Calculated properties

trigonal N2TiZn (space group P3m1, trigonal) by DFT (r2SCAN) -> conduction-band effective mass 1.73 m_e